| Crystal | Symmetry | System | Method | Result |
|---|---|---|---|---|
| rhombohedral Ge4N8PbSi | R3m | - | HISS | computed band gap 2.57 eV |
| trigonal S3Se3Sn2Ti | P3m1 | - | HSE06+D3(BJ) | computed minimum direct band gap 1.069 eV; direction-averaged hole mass m_h (harmonic mean) 0.248 m₀; Hill shear modulus 28.57 GPa; polycrystalline Young's modulus (Hill) 70.39 GPa; elastic stiffness constant C11 139.9 GPa; elastic stiffness constant C12 34.11 GPa |
| orthorhombic ordered In0.5Al0.5BP2 | Pmm2 | at 2.5 GPa | GGA-PBEsol | lowest ω_opt(Γ) (< 0 if imaginary) 78.08 cm⁻¹ |
| Pb3S2Se | P-3m1 | - | LDA | volume per atom 26.3 Å3/atom |